{"formula": "rhombohedral Sb₂Te₃", "case": "sodium at the antimony position (NaSb)", "xc": "hybrid DFT (HSE06)", "remark": "a further charge may be stable; this method missed its lab check", "most positive stable charge state [e]": 0.00, "minimum stable charge q_min [e]": -2}
{"formula": "H₂ adsorbed on (110)-oriented Mo precovered with ethylbenzene at 2.3 × 10¹⁴ molecules/cm²", "case": "1.75 nm² cell, PhEt: ethylbenzene", "xc": "RPBE//rev-vdW-DF2", "remark": "the same calculation in rev-vdW-DF2 missed its lab check on clean surfaces; it may split as it lands", "adsorbate binding energy (negative = attractive) [eV]": -0.20}
{"formula": "bare Ru(0001) surface", "case": "reaction Hf(OiPr)4 → C12H27HfO4* + H* (by C-H scission; Hf(OiPr)4 = tetraisopropoxohafnium) at a full inhibitor layer of (dimethylamino)trimethylsilane (bound by SiMe3(NMe2) → SiC5H14N* + ½ H2; 1.9 per nm²), less one molecule per cell,, 1.57 nm² supercell", "xc": "rev-vdW-DF2//r2SCAN+rVV10", "remark": "not checked against measurements", "transition-state energy referenced to the reactants at infinite separation [eV]": -0.74, "barrier height measured from the adsorbed state [eV]": 0.83, "inhibitor-induced shift in transition-state energy (inhibited minus uninhibited surface, each at its best site) [eV]": 1.31, "reaction energy to the adsorbed products, relative to the separated reactants [eV]": -1.51}
{"formula": "9R Li", "sg": "R-3m", "xc": "RPBE", "remark": "not checked against measurements", "squared Drude plasma frequency (ħω_p)² along a [eV²]": 41.1, "c-axis Drude plasma energy squared [eV²]": 43.2}
{"formula": "elementary step C₂H₅* → CH₃CH* + H* at the Ni/Si-terminated (111) surface of NiSi", "xc": "RPBE//rev-vdW-DF2", "remark": "not checked against measurements", "reaction energy relative to isolated adsorbed species, without coadsorbate interactions [eV]": 0.28}
{"formula": "reduced-density amorphous InGaZnO₄ (ρ = 5.53 g cm⁻³)", "case": "Ga atom (bonded to 5 O; 2.97 Å from the defect) at interstitial H (charge -1; as a hydroxyl; nearest metals Zn at 2.3 Å, Zn at 2.4 Å, Ga at 3.0 Å, In at 3.0 Å and Zn at 3.0 Å)", "xc": "DFT (r2SCAN)", "remark": "such values missed their lab check; a learned potential made the glass; metals trap two of the electrons, and in HSE06 such forms are almost never as stable as charge +1; includes a lasting rearrangement of the glass", "gallium-71 quadrupolar coupling C_Q [MHz]": -17.6, "asymmetry ηQ of the quadrupole coupling tensor": 0.55}
{"formula": "amorphous In-Zn mixed oxide with a molar In-to-Zn ratio of 1:1", "case": "H atom (neighbours In at 1.70 Å (which has 4 O), In at 2.28 Å (3 O); nearest O at 2.50 and 2.61 Å) at an O vacancy holding one H (charge -1; as H on metal; the missing O was bonded to 4 In; nearest metals In at 1.9 Å, In at 2.1 Å, In at 2.3 Å, In at 2.6 Å and Zn at 3.1 Å)", "xc": "HSE06 on r2SCAN geometries", "remark": "such values missed their lab check, which had only other elements; a learned potential made the glass; it may ionize in a larger cell; metals trap two of the electrons, and in HSE06 such forms are almost never as stable as charge +1", "²H quadrupole coupling constant C_Q [MHz]": 0.069, "asymmetry ηQ of the quadrupole coupling tensor": 0.09}
{"formula": "amorphous MoO3 with 4.1 OH per nm² (a model of molybdenum's native oxide)", "case": "reaction [C2H5O]* + Hf(NMe2)4 → NMe2* + [C2H5O]Hf(NMe2)3 (Hf(NMe2)4 = tetrakis(dimethylamido)hafnium) at a full inhibitor layer of ethanol (bound by EtOH + OH* → C2H5O* + H2O; 3.4 per nm²), 1.46 nm² cell, gas at 10 Pa", "xc": "transition-state theory on r2SCAN+rVV10", "remark": "not checked against measurements; one patch of a glass that a learned potential made; with estimated vibrations", "Arrhenius activation energy for product desorption into the gas phase at 250 °C [eV]": 1.44, "base-10 logarithm of the Arrhenius A factor for release of the gaseous product from the surface, in s⁻¹, at 250 °C": 19.6, "log10 of the desorption rate constant of the gaseous product in s⁻¹ at 250 °C": 5.7}
{"formula": "CHCHCO(ads) → CHCHC(ads) + O(ads) on the Rh(211) surface", "xc": "r2SCAN+rVV10//rev-vdW-DF2", "remark": "not checked against measurements; the slab's lower magnetic state isn't used", "reaction energy relative to isolated adsorbed species, without coadsorbate interactions [eV]": -0.49}
{"formula": "isolated neutral Na–Ga diatomic system", "case": "zero of energy at infinitely separated atoms, lowest electronic state obtained", "xc": "scalar-relativistic CCSD(T)", "remark": "not checked against measurements", "V(r = 1.6 Å) [eV]": 5.769, "V(r = 1.8 Å) [eV]": 3.050, "V(r = 2 Å) [eV]": 1.494, "V(r = 2.2 Å) [eV]": 0.492, "V(r = 2.4 Å) [eV]": -0.056, "V(r = 2.6 Å) [eV]": -0.471}
{"formula": "polar orthorhombic HfO₂ (space group Pca2_1) with 12.5% of the cations replaced by Y and 12.5% by Ta", "case": "all stresses relaxed to zero, one SQS model Hf₂₄Y₄Ta₄O₆₄, homogeneous (not domain-wall) switching with polar and spacer layers swapped", "xc": "DFT (PBEsol)", "remark": "not checked against measurements", "energy difference between the reversed and initial states at fixed dopant positions [meV per formula unit]": -6.1, "spontaneous polarization Ps (half the switched charge along c) [μC/cm2]": 53.1}
{"formula": "Y in place of Hf paired with a vacancy of O at the head-to-tail 90° domain wall on (011) in polar orthorhombic (Pca21) HfO2", "case": "a twin that exchanges b and c, by the operation (a,c,b), charge +1, defect at (0.5, 0, 0.5) and (0.25, -0.25, 0.75) of the non-polar parent's cell, 3-fold O site, one defect per 74 Å² of wall", "xc": "r2SCAN+rVV10", "remark": "not checked against measurements; the periodic cell distorts the wall's potential step; the wall slides freely from some places; uncorrected for its images' field, which can attract the wall", "domain-wall binding energy of the defect (positive = bound) [eV]": 0.966}